{"formula": "oxidative attack of H₂O₂ on the Si–Ge bond of the Si(OH)₃–Ge(SiH₃)₃ cluster model of SiGe in water", "case": "3 further explicit waters, etchant at 1 mol/L, multistep oxidation", "xc": "ωB97M-V/C-PCM//B3LYP-D4", "remark": "this method missed its lab check; ωB97M-V's barriers for Ge and SiGe are far above those from measured etch rates", "Gibbs energy of activation at 25 °C taken as the largest increase from the reactants or any preceding minimum [kJ mol⁻¹]": 86.7, "log10 of the per-bond transition state theory rate in s⁻¹ at 25 °C in 1 M etchant": -2.4}
{"formula": "the aqueous cleavage of the In-N bond of InCl2(H2O)-NHIn(OH)2(H2O) (a cluster model of InN) by HF2⁻", "case": "3 further explicit waters, etchant at 1 mol/L, an alternative to the lowest path found, a path on which the metal first binds the new group", "xc": "r2SCAN-D4/SMD//B3LYP-D4", "remark": "this method missed its lab check; the metal has fewer neighbors than in many solids, so may react far more easily than its film; the metal may hold too few waters; ωB97M-V's barriers on metals are below measured ones; forms with a further bridge, which can be much lower, were left out", "Gibbs energy of activation at 25 °C taken as the largest increase from the reactants or any preceding minimum [kJ mol⁻¹]": 67.3}
{"formula": "the aqueous oxidation of the Si-H bond of Si(SiH3)2F-H (a cluster model of silicon) by ClO⁻", "case": "3 further explicit waters, etchant at 1 mol/L, multistep oxidation", "xc": "r2SCAN-D4/SMD//B3LYP-D4", "remark": "this method missed its lab check; only the oxidant's O transfer was searched, and its Cl transfer may be much faster", "Gibbs energy of activation at 25 °C taken as the largest increase from the reactants or any preceding minimum [kJ mol⁻¹]": 36.6, "log10 of the per-bond transition state theory rate in s⁻¹ at 25 °C in 1 M etchant": 6.4}
{"formula": "reaction Si(SiH₃)₃-SiH₃ + OH⁻ (Si-Si cleavage, aqueous, Si cluster model)", "case": "3 further explicit waters, etchant at 1 mol/L, associative path", "xc": "LC-ωPBE-D3(BJ)/SMD//B3LYP-D4", "remark": "this method missed its lab check", "Gibbs energy of activation at 25 °C taken as the largest increase from the reactants or any preceding minimum [kJ mol⁻¹]": 77.0, "log10 of the per-bond transition state theory rate in s⁻¹ at 25 °C in 1 M etchant": -0.7}